Calculated properties

compound; symmetry; case; theory; remark; result
Nb2WReSe8; Pmm2; neutral Re-on-Nb antisite (site 2 of 2), 24-atom cell, from the pure elements; HSE06; doubtful: it includes the strain energy of another functional's geometry; ΔE_f 1.00 eV
Ti2Co3Al; Cmmm, no. 65; Mo-for-Ti substitution, sublattice concentration 1/8; MACE-MPA-0 (machine-learned potential); doubtful: it relaxed to a cell whose proportions differ from the given one's by over 8%; ΔE_sub 1.46 eV
AlVO4; Pnc2, no. 30; Br-for-O substitution (next to 2 Al and 1 V), sublattice concentration 1/16; DD-RSH-CAM; doubtful: differences from other cells or methods may come from unequal k-meshes, smearings or other settings; highest spin magnetic moment among all atomic sites 0.830 μ_B
Ta4WC5(100) surface; C2/m, no. 12; 13.5-Å-thick slab; vdW-DF-cx; -; vacuum work function 4.06 eV
Nb2VMo; F-43m; neutral V-on-Nb antisite (next to 4 Mo and 4 Nb), 32-atom cell; vdW-DF-C09; -; electronic density of states near the Fermi level (within about 0.4 eV) 1.234 states/eV per atom
TiNbCAs; P-3m1, no. 164; N-for-C substitution (next to 6 Nb), sublattice concentration 1/8; r2SCAN; -; "lattice constant a 3.278 Å; length of lattice vector c 11.86 Å; mean dopant-site bond length (CN = 6) 2.217 Å; relative change in volume per atom -0.208 %"
BeSnSb2; I-42d, no. 122; -; HSE06; -; computed bandgap energy 0.60 eV
Ga2BN2P(100) surface; Imm2, no. 44; 6.4-Å-thick slab; HSE06; -; computed lowest direct bandgap 2.739 eV
CuSn4(100) surface; P4/nbm, no. 125; 9.4-Å-thick slab; HSEsol+SOC; doubtful: it includes the strain energy of another functional's geometry; surface energy γ 0.67 J m⁻²
NbMo2Si6; C222; neutral Nb-on-Mo antisite, 36-atom cell; HSE06; -; electronic density of states near the Fermi level (within about 0.4 eV) 0.217 states/eV per atom
La5Ga4Al(101) surface; P4/mmm, no. 123; 14.6-Å-thick slab; PBEsol; -; vacuum work function 3.28 eV
BaIrPdO6(11-20) surface; P312, no. 149; 5.2-Å-thick slab; r2SCAN; doubtful; ionization energy 5.93 eV
Hf6In5Sb(010) surface; Cmmm, no. 65; 19.8-Å-thick slab; PBEsol; -; electronic density of states near the Fermi level (within about 0.2 eV) 0.663 states/eV per atom
Zn2Si33C35; P1, no. 1; middle impurity pair; PBEsol; -; "computed widest DOS gap near the Fermi level E_F 1.833 eV; computed E_gap (HOMO-LUMO) 0.000 eV"
Zr2AsN; P4/mmm; -; PET-OMat-S (machine-learned potential); -; heat of formation -0.91 eV/atom
hexagonal K3Bi(0001) surface; P63/mmc, no. 194; 5.4-Å-thick slab; r2SCAN+SOC; -; electron affinity 1.82 eV
Fe3Pt; Pm-3n, no. 223; neutral Fe vacancy, supercell of 32 atoms; r2SCAN+rVV10; -; "electronic density of states near the Fermi level (within about 0.4 eV) 0.506 states/eV per atom; spin polarization near the Fermi level -48.45 %; M_tot per cell 71.37 μ_B; highest spin magnetic moment among all atomic sites 3.221 μ_B"
ThCrS3; Pnma; (001) surface, 8.8 Å film; HISS; not the ground state; net spin moment 0.80 Bohr magnetons per atom
BaSrPd2P2(11-20) surface; P-3m1, no. 164; 6.2-Å-thick slab; HISS; -; vacuum work function 2.85 eV
Mg2CrMn3S8; R-3m; neutral Mn vacancy, 28-atom cell; HISS; -; "M_tot per cell 23 μ_B; highest spin magnetic moment among all atomic sites 3.856 μ_B"
CaMg6Y; P4/mmm, no. 123; Li-for-Mg substitution (site 1 of 2), sublattice concentration 1/24; MS0; -; electronic density of states near the Fermi level (within about 0.4 eV) 0.648 states/eV per atom
Ru2CoNi2Al5(110) surface; P4/mmm, no. 123; 4.2-Å-thick slab; r2SCAN; doubtful; electronic density of states near the Fermi level (within about 0.2 eV) 0.665 states/eV per atom
BaSi; Pnma; neutral Ba vacancy, 32-atom cell; r2SCAN+SOC; -; electronic density of states near the Fermi level (within about 0.4 eV) 0.387 states/eV per atom
Ba2CuZn(11-20) surface; R3m, no. 160; 6.7-Å-thick slab; r2SCAN; -; surface energy γ 0.52 J m⁻²